Crystal  Space group  Case  Method  Remark  Result
NbSnS2Se2  C2/m  -  DFT-LDA  -  atomic volume 20.8 Å³/atom
LuSBr  Pmmn, No. 59  substitutional P impurity at the S site, on 1 of 8 sublattice sites  HSE06+D3(BJ)  doubtful: it includes the strain energy of another functional's geometry  energy of substitution 3.67 eV
Mg3Zn5S5Te3  P3m1, No. 156  -  r2SCAN meta-GGA  -  unit-cell parameter a 4.082 Å; c 26.77 Å
Ru2Rh9Pt  P4/mmm  neutral Rh vacancy (site 4 of 4), 48-atom cell, from the pure elements  PET-OMat-S (machine-learned potential)  -  defect formation energy 1.86 eV
Pt2Cu  -  (0001)-oriented film, ~13 Å thick, outermost Pt replaced by Pd  MS0  -  WF 5.11 eV
CoCuC8N12  Cmmm, No. 65  -  LDA+U  not the ground state; doubtful  magnetic moment 0.18 Bohr magnetons per atom
TiNi2Al5  I4/mmm, No. 139  (100) slab, film thickness 9.8 Å  r2SCAN meta-GGA  -  WF 4.53 eV
CuAg3Hg2Sn2Te8  C2  -  WC  doubtful: it includes the strain energy of another functional's geometry  mixing energy relative to Cu2HgSnTe4 and Ag2HgSnTe4 in the I-42m structure 1.049 meV/atom
FePt4Pd  P4/mmm  -  PET-OMat-S (machine-learned potential)  -  E_form -0.13 eV per atom
PdAuCuSn2  P3m1, No. 156  (11-20) slab, film thickness 8.8 Å  N12  -  density of states within about 0.2 eV of the Fermi energy 0.385 states/eV per atom
Si3C  Cmcm, No. 63  (001) slab, film thickness 10.0 Å  r2SCAN meta-GGA  -  ⟨dNN⟩ 1.858 Å; slab thickness between the outermost nuclei 8.020 Å; shortest interatomic distance 1.786 Å
huntite-type EuAl3B4O12  -  substitutional S impurity at the O site (site 2 of 3), on 1 of 24 sublattice sites  r2SCAN meta-GGA  doubtful: the reference from which the result counts may be unsound  energy of substitution 5.03 eV
BaLa3  P4/mmm, No. 123  (110) slab, film thickness 5.2 Å  HSE06 hybrid DFT  doubtful: it includes the strain energy of another functional's geometry  surface formation energy 0.50 J m⁻²
TaNiGe  P-62m, No. 189  neutral Ni-on-Ge antisite defect (next to 6 Ni and 3 Ta), relative to the pure elements, supercell of 27 atoms  HSE06 hybrid DFT  doubtful: it includes the strain energy of another functional's geometry  defect formation energy 0.51 eV
Cu2HgSiSe2Te2  Aem2, No. 39  -  HSE06 hybrid DFT  -  strong-absorption edge at α = 10 × 10⁴ cm⁻¹ 2.073 eV; R(589 nm) 35.79 %; n(589 nm) 3.904; absorption index k at 589 nm 0.521; n(193 nm) 2.099; absorption index k at 193 nm 1.865
SnGeSe4  P21/m  -  rev-vdW-DF2  -  E_form -0.22 eV per atom
Hf2ZrS4Se2  P-3m1, No. 164  neutral Se-site vacancy, supercell size: 36 atoms  rev-vdW-DF2  doubtful: the moment doesn't fit the electron count, so bands are partly filled on this k-mesh  net spin magnetisation per cell 1.762 μ_B; largest on-site spin moment 0.246 μ_B
InAl4As2Sb3  Cm, No. 8  -  rMS-RPBEl  doubtful: it includes the strain energy of another functional's geometry  E_form -0.26 eV per atom
La3RhAl3Ge2  P-62m, No. 189  (10-10) slab, film thickness 6.2 Å  HSE06 hybrid DFT  -  theoretical bandgap 0.00 eV
Rb5CuBiSb  R3m  -  DFT (PBEsol)  -  me* 0.15 m₀
Zn4STe3  I-42m, No. 121  -  PET-MAD-S 1.6 (machine-learned potential)  -  E_form -0.67 eV per atom
LiAl3In2S4Se4  P-4, No. 81  -  DFT-LDA  doubtful: it includes the strain energy of another functional's geometry  mixing energy relative to LiIn5S4Se4 and LiAl5S4Se4 in the P-42m structure 4.295 meV/atom
Nb6PtAl  Pm-3  Ga substituting for Al, 1 in 4  DFT (PBEsol)  -  energy of substitution -0.05 eV
Hf4SSe6Te  Cm  neutral Hf vacancy (next to 2 S, 2 Se and 2 Te), 36-atom cell, from the pure elements  r2SCAN+D3(BJ)  -  defect formation energy 6.63 eV